Simulation summary

Q: What does harmonic transition-state theory on rev-vdW-DF2 give for Si₂H₆(ads) → 2 SiH₃(ads) on Cu(111) (remark: this method missed its lab check on barriers; an adsorbate has partly split; it probably has a faster way to split)?
A: The log10 kf(200 °C) in s⁻¹ is 12.4, the log10 kf(300 °C) in s⁻¹ is 12.5 and the log10 kf(400 °C) in s⁻¹ is 12.6.

Q: What does transition-state theory on HSE06-D3(BJ)//r²SCAN+rVV10 give for MoOCl4 adsorbed on a full inhibitor layer of butylphosphonic acid (bound by BuPO3H2 + OH* → PC4H10O3* + H2O; 3.4 per nm²), less one molecule per cell, on amorphous SiO₂ with 4.1 OH/nm² (supercell area of 1.45 nm²) (remark: not checked against measurements; one patch of a glass that a learned potential made; the slab has a lower form; with estimated vibrations)?
A: The activation energy of non-dissociative desorption at 400 °C (Arrhenius) is 1.53 eV, the log10 of the first-order rate constant for molecular desorption in s⁻¹ at 250 °C is 3.3, the log10 of the first-order rate constant for molecular desorption in s⁻¹ at 400 °C is 6.6 and the log10 of the first-order rate constant for molecular desorption in s⁻¹ at 550 °C is 8.7.

Q: What does r²SCAN give for an O atom (bonded to 1 Ga and 3 Zn; 3.21 Å from the defect) at an O vacancy holding two H (charge +2; as one H on metal and a hydroxyl; the missing O was bonded to 3 In and 1 Zn; nearest metals Zn at 1.9 Å, In at 2.0 Å, In at 2.3 Å, In at 2.9 Å and Zn at 3.7 Å) in amorphous mixed oxide of indium, gallium and zinc in the atomic proportions 1:1:2 (remark: not checked against measurements; a learned potential made the glass; without the cell's charged background, about 0.2 eV higher per unit of positive charge; with the core hole its sign may differ)?
A: The initial-state O 1s core-level binding energy shift relative to the O average in the defect-free film is 0.25 eV and the O 1s binding energy shift without final-state effects, relative to the same atom in the absence of the defect is 0.07 eV.

Q: What does RPBE//r²SCAN+rVV10 give for the reaction Ru(EtCp)2 → C14H17Ru* + H* (by C-H scission, with the H going to the surface's O; Ru(EtCp)2 = bis(ethylcyclopentadienyl)ruthenium) on O-precovered Ru(0001) (θ = 0.25 ML, hcp hollows, 2×2 structure) (supercell area of 1.01 nm²) (remark: not checked against measurements)?
A: The ΔEr for forming the adsorbed products from the non-interacting reactants, with the surface annealed is 1.00 eV.

Task: estimate the ωB97M-V/SMD//B3LYP-D4 with 12 explicit outer waters result for [CeCl(H₂O)₇]²⁺ in aqueous solution (dodecahedral, doublet).
Answer: sum of IAO charges on the outer-shell water molecules 0.54 e

Q: What does HISS + transition-state theory with r²SCAN prefactors give for H_i in a-InGaZnO₄ (quench rate 270 K/ps) (168-atom supercell, sample 2) (remark: a learned potential made the glass; the activation energy is too high, to judge by measurements)?
A: The log10 of the defect diffusivity in cm²/s, charge +1, 100 °C is -19.5, the log10 of the defect diffusivity in cm²/s, charge +1, 200 °C is -15.8, the log10 of the defect diffusivity in cm²/s, charge +1, 300 °C is -13.4 and the log10 of the defect diffusivity in cm²/s, charge +1, 400 °C is -11.7.

Q: What does r²SCAN+rVV10 give for a free-standing (-101) film of 8 cation layers cut from monoclinic (P21/c) ZrO2 (bare) (remark: not checked against measurements)?
A: The avg. cation Bader charge, cation layer no. 1 from surface, avg. of both faces is 2.59 e, the avg. cation Bader charge, cation layer no. 2 from surface, avg. of both faces is 2.66 e, the avg. cation Bader charge, cation layer no. 3 from surface, avg. of both faces is 2.67 e and the avg. cation Bader charge, cation layer no. 4 from surface, avg. of both faces is 2.68 e.

Q: What does rev-vdW-DF2 give for *CHNH → *HCN + *H over Mo(321) (remark: this method missed its lab check)?
A: The barrier height from the adsorbed reactant to the transition state is 1.13 eV.

Task: estimate the r²SCAN result for an O atom (neighbours Zn at 2.01 Å (which has 5 O), In at 2.15 Å (5 O), In at 2.22 Å (6 O), In at 2.24 Å (5 O)) in amorphous In-Ga-Zn oxide (In:Ga:Zn = 4:2:3) (defect-free, quenched sample 5) (remark: not checked against measurements; a learned potential made the glass).
Answer: initial-state O 1s core-level binding energy shift relative to the O average in the defect-free film 0.03 eV

Q: What does rev-vdW-DF2 give for adsorbed (CH₃)₃CNH₂ on Si-terminated TaSi₂(101̄2)?
A: The adsorption-induced change in zero-point energy is 0.07 eV, the net charge of the adsorbed species by Bader analysis is 0.01 e, the adsorption-induced work function change at a coverage of one adsorbate per 1.53 nm² is -0.99 eV and the top harmonic vibrational frequency of the adsorbed species is 3331 1/cm.

Task: estimate the r²SCAN result for the non-polar Pbcn phase of HfO₂ with 9.38% of the cations replaced by Cd and 4.69% of the O sites vacant for charge compensation (no applied stress, one SQS realization with cell contents Hf₂₉Cd₃O₆₁) (remark: not checked against measurements).
Answer: calculated energy gap (counting any defect levels) 3.5 eV

Q: What does ωB97M-V//ωB97X-D3(BJ) give for the gas-phase dissociative ionization e⁻ + ZnMe(SMe) → Zn(SMe) + CH3⁺ + 2 e⁻ (remark: not checked against measurements)?
A: The thermochemical threshold Eth(0 K) is 12.87 eV.

Q: What does r²SCAN+rVV10 give for (Mg, Si)-codoped w-AlN with Mg on 4.17% and Si on 4.17% of cation sites (zero stress, single Al₄₄Mg₂Si₂N₄₈ SQS, homogeneous polarization switching via the nonpolar h-BN-like phase) (remark: this method missed its lab check; real films switch at far lower fields)?
A: The forward intrinsic coercive field (maximum-slope estimate from the switching path) is 32.4 MV/cm and the intrinsic coercive field from max. dE/dP along the path, backward switching is 32.5 MV/cm.

Task: estimate the r²SCAN+rVV10 result for HfO₂ in the monoclinic P21/c phase, Sc substituting on 12.5% of cation sites and F on 6.25% of anion sites (no applied stress, one SQS realization with cell contents Hf₂₈Sc₄O₆₀F₄) (remark: not checked against measurements).
Answer: minimum pseudocubic lattice parameter 5.105 Å, second-longest pseudocubic lattice parameter 5.166 Å and largest pseudocubic lattice parameter 5.276 Å

Q: What does rev-vdW-DF2 on r²SCAN+rVV10 geometries give for one triplet O2 molecule in a-Si₄O₅N₂ (remark: not checked against measurements; a learned potential made the glass; the search can miss sites where the gas takes an electron or reacts)?
A: The median permeation activation energy EP (5 cells, maximum along the most favorable pathway through the glass, measured from the free gas) is 1.31 eV and the median of ETS − E_min for diffusion over 5 cells (TS: highest point of the easiest path through the glass, min: lowest-energy site) is 1.56 eV.

Q: What does LAK on r²SCAN geometries give for 3C-SiC (F-43m) with B on 0.926% of the C sites (4.5×10²⁰ cm⁻³) (periodic array of neutral dopants, at the undoped r2SCAN lattice, no spin-orbit coupling) (remark: not checked against measurements; its carriers are neither clearly free nor bound)?
A: The shift of the conduction band minimum on doping, referenced to the host atomic cores is 0.020 eV, the fraction of spectral weight preserved at the conduction band edge is 100 %, the B character of the CBM is 0.3 % and the spin splitting at the bottom of the conduction band (E_minority − E_majority) is 0.000 eV.